Experiment gives Fe1 Nd1 O3 (Pnma) at ambient pressure an ordered moment of 4.57 μB (for Fe, 43 K). LAK gives Fe1 Nd1 O3 in Pm-3m, no. 221 (pressurized to 20 GPa) (remark: not the ground state) a D(E) averaged from about 0.2 eV below to about 0.2 eV above EF of 1.253 states/eV per atom, a spin polarization near the Fermi level of 71.09 % and a maximum spin magnetic moment on a single atom of 3.171 μ_B. r2SCAN gives Ni1 W1 in R-3m, no. 166 a D(E) averaged from about 0.2 eV below to about 0.2 eV above EF of 1.020 states/eV per atom and an average band velocity magnitude at EF of 4.490 10⁵ m/s. PBE predicts that N3 Nb2 Ti1 in P-3m1, no. 164 has a D(E) averaged from about 0.2 eV below to about 0.2 eV above EF of 0.425 states/eV per atom. PBE predicts that Cu2 Ni1 Zn1 in P4/mmm, no. 123 ((001) biaxial strain, ε = +2%) has a D(E) averaged from about 0.2 eV below to about 0.2 eV above EF of 0.285 states/eV per atom and an average band velocity magnitude at EF of 6.457 10⁵ m/s.